crystal  case  functional  remark  quadrupole coupling C_Q of ¹¹⁵In [MHz]
InGaZnO$_4$ (amorphous)  In atom (bonded to 6 O; 3.05 Å from the defect) at interstitial H (charge -1; as a hydroxyl; nearest metals Ga at 2.7 Å, In at 2.8 Å, In at 2.8 Å, Zn at 2.9 Å and In at 2.9 Å)  HSE06 on r2SCAN geometries  such values missed their lab check, which had only other elements; a learned potential made the glass; it may ionize in a larger cell; metals trap two of the electrons, and in HSE06 such forms are almost never as stable as charge +1; the sign means little, as η is near 1  175